DFT results

## CrMnMo [Imma]
DFT-r2SCAN results
mean Bader charge (Mo): 0.16 e
mean Bader charge (Cr): 0.07 e
mean Bader charge (Mn): -0.23 e

## AuKO2Rb2 [Pnnm]
r2SCAN+rVV10 results
mean Bader charge (Rb): 0.78 e
mean Bader charge (K): 0.82 e
mean Bader charge (Au): 0.08 e
mean Bader charge (O): -1.23 e

## Al5InTi6 [Immm]
DFT-r2SCAN results
mean Bader charge (Ti): 0.78 e
mean Bader charge (In): -1.35 e
mean Bader charge (Al): -0.67 e

## K5O6Rb7 [Amm2]
r2SCAN+rVV10 results
mean Bader charge (Rb): 0.74 e
mean Bader charge (K): 0.76 e
mean Bader charge (O): -1.50 e

## Co10FeGa5Mn4 [R-3m]
DFT-r2SCAN results
mean Bader charge (Mn): 0.53 e
mean Bader charge (Fe): 0.34 e
mean Bader charge (Co): -0.35 e
mean Bader charge (Ga): 0.20 e

## CaAg3In3 [Pmmn]
DFT-r2SCAN results
mean Bader charge (Ca): 1.45 e
mean Bader charge (Ag): -0.58 e
mean Bader charge (In): 0.10 e

## IrPt2 [I4/mmm]
DFT-r2SCAN results
mean Bader charge (Ir): 0.14 e
mean Bader charge (Pt): -0.07 e

## C3Cs2O9Sr2 [I213]
DFT-r2SCAN results
mean Bader charge (Cs): 0.89 e
mean Bader charge (Sr): 1.69 e
mean Bader charge (C): 2.31 e
mean Bader charge (O): -1.34 e

## Sb2Ti8V [Immm]
DFT-r2SCAN results
mean Bader charge (Ti): 0.58 e
mean Bader charge (V): -0.91 e
mean Bader charge (Sb): -1.87 e

## CuPd2Zr3 [P4/mmm]
DFT-r2SCAN results
mean Bader charge (Zr): 1.41 e
mean Bader charge (Pd): -1.52 e
mean Bader charge (Cu): -1.20 e

## Al2Ca3 [C2/c]
DFT-r2SCAN results
mean Bader charge (Ca): 1.26 e
mean Bader charge (Al): -1.89 e

## La6PtS5 [C2/m]
r2SCAN+rVV10 results
mean Bader charge (La): 1.60 e
mean Bader charge (Pt): -1.94 e
mean Bader charge (S): -1.53 e

## B14NiY4 [P4/mnc]
DFT-r2SCAN results
mean Bader charge (Y): 1.78 e
mean Bader charge (Ni): -0.10 e
mean Bader charge (B): -0.50 e

## CaOSeZn [Pnma]
DFT-r2SCAN results
mean Bader charge (Ca): 1.55 e
mean Bader charge (Zn): 1.05 e
mean Bader charge (O): -1.37 e
mean Bader charge (Se): -1.24 e

## CaLa2Mg6 [P6/mmm]
DFT-r2SCAN results
mean Bader charge (Ca): 1.17 e
mean Bader charge (La): 0.56 e
mean Bader charge (Mg): -0.29 e

## Sr2Ca3Rh2 [C2/m]
DFT-r2SCAN results
mean Bader charge (Sr): 1.10 e
mean Bader charge (Ca): 1.01 e
mean Bader charge (Rh): -2.62 e

## F8GdLi2Y [I-4]
DFT-r2SCAN results
mean Bader charge (Li): 0.92 e
mean Bader charge (Gd): 2.36 e
mean Bader charge (Y): 2.41 e
mean Bader charge (F): -0.83 e

## I6LiNaSn2 [R3]
r2SCAN+rVV10 results
mean Bader charge (Na): 0.86 e
mean Bader charge (Li): 0.91 e
mean Bader charge (Sn): 0.99 e
mean Bader charge (I): -0.63 e

## AgAuZn2 [Cm]
DFT-r2SCAN results
mean Bader charge (Ag): -0.15 e
mean Bader charge (Au): -0.64 e
mean Bader charge (Zn): 0.40 e

## Cu2RbSe2Tl [Cmcm]
r2SCAN+rVV10 results
mean Bader charge (Rb): 0.79 e
mean Bader charge (Tl): 0.46 e
mean Bader charge (Cu): 0.19 e
mean Bader charge (Se): -0.81 e

## Au4CaInMg2 [R-3m]
DFT-r2SCAN results
mean Bader charge (Ca): 1.43 e
mean Bader charge (Mg): 1.59 e
mean Bader charge (Au): -1.31 e
mean Bader charge (In): 0.63 e

## AgLaZn2 [Pnma]
DFT-r2SCAN results
mean Bader charge (La): 1.39 e
mean Bader charge (Ag): -0.61 e
mean Bader charge (Zn): -0.39 e

## Au5Sb [Cmmm]
DFT-r2SCAN results
mean Bader charge (Au): -0.12 e
mean Bader charge (Sb): 0.62 e

## C8H13CdCl2N5O4 [P-1]
r2SCAN+rVV10 results
mean Bader charge (Cd): 1.27 e
mean Bader charge (C): 0.93 e
mean Bader charge (O): -1.21 e
mean Bader charge (N): -1.30 e
mean Bader charge (H): 0.31 e
mean Bader charge (Cl): -0.68 e